RuRh5Al6 in Immm, (001) surface, 18.9 Å film by HSE06 (remark: doubtful: it includes the strain energy of another functional's geometry) → specific surface energy 2.31 J/m²